- La₂MgO₁₂Sr₂Ti₃ (No. 1): hybrid DFT (HSE06) ΔHf -3.32 eV atom⁻¹